Calculated properties

DFT-PBEsol predicts that zinc selenide (ZnSe) (space group P6_3/mmc) has a theoretical band gap of 0.00 eV. When ZnSe (F-43m) is measured, the band gap is 2.7 eV (bulk). DFT (r2SCAN) predicts that Sc3Se2S2 (space group C2/m) (-1% uniaxial deformation along [010]) has a lattice constant a of 13.99 Å, a lattice constant b of 3.758 Å, a lattice constant c of 6.590 Å, a density of 3.808 g/cm³, a mean distance to the nearest neighbour of 2.604 Å and a shortest distance from Sc to its first shell of neighbours of 2.545 Å.